Calculated properties

We ran r2SCAN meta-GGA on Na(H₃PO₄)(H₂PO₄) (hemisodium phosphate) (#14) and found that its VB1–VB2 splitting is 0.00 eV.
We ran r²SCAN+rVV10 on the cesium yttrium selenide CsYSe₂ (#194) and found that its VB1–VB2 splitting is 0.00 eV.
When K2(N3)I (P4/mbm) is calculated with r2SCAN meta-GGA, the VB1–VB2 splitting is 0.00 eV.
We ran r²SCAN+rVV10 on CsRbSnF4 (I4mm) and found that its VB1–VB2 splitting is 1.69 eV.
We ran r2SCAN meta-GGA on MoSBr (F-43m) and found that its VB1–VB2 splitting is 0.00 eV.
We ran r2SCAN meta-GGA on the bismuth zinc indium fluoride BiZnInF₆ (#149) and found that its VB1–VB2 splitting is 1.36 eV.
When O₂₅PV₉ (#82) is calculated with r2SCAN meta-GGA, the VB1–VB2 splitting is 0.00 eV.
We ran r2SCAN meta-GGA on CaLi₂S₄Si (#121) and found that its VB1–VB2 splitting is 0.36 eV.
We ran r²SCAN+rVV10 on C18H13BrSe (P-1) and found that its VB1–VB2 splitting is 0.00 eV.
We ran r2SCAN meta-GGA on the potassium sodium hydride KNa₂H₃ (#164) and found that its VB1–VB2 splitting is 0.13 eV.
We ran r2SCAN meta-GGA on Y2Ti2O5Se2 (I4/mmm) and found that its VB1–VB2 splitting is 0.00 eV.
When the rubidium lead niobium sulfide RbPbNbS₄ (#11) is calculated with r²SCAN+rVV10, the VB1–VB2 splitting is 0.00 eV.
We ran r²SCAN+rVV10 on the rubidium sodium iodide RbNa₂I₃ (#71) and found that its VB1–VB2 splitting is 0.03 eV.
We ran r²SCAN+rVV10 on P2N7H12Br (P-1) and found that its VB1–VB2 splitting is 0.05 eV.
When the rubidium potassium thallium chloride RbKTlCl₃ (#11) is calculated with r²SCAN+rVV10, the VB1–VB2 splitting is 0.03 eV.
We ran r²SCAN+rVV10 on AsCaSeY (#160) and found that its VB1–VB2 splitting is 0.00 eV.